{"compound": "MnFe3Sn2F12", "space_group": "C2, #5", "method": "DFT (r2SCAN)", "remark": "doubtful: the cell and its end members may not have kept one structure", "ΔE_mix vs. P-31m Mn2SnF6 and P-31m Fe2SnF6 [meV/atom]": -8.520}